Simulation summary

Formula	Space group	Case	Theory	Result
orthorhombic GeSnO4	Cmmm, #65	+3% uniaxial strain along [010]	LAK	calculated band gap 1.82 eV
orthorhombic VNbO4	Cmmm, #65	-	PBEsol	V/N 10.8 Å^3/atom